Formula; Space group; Method; Stacking period per layer in the parent crystal [Å]; d_min (interlayer, atom to atom) [Å]
monoclinic AsTeSe4; #12; r2SCAN+rVV10; 6.16; 3.58
monoclinic KNpBr6; #12; r2SCAN+rVV10; 5.52; 3.57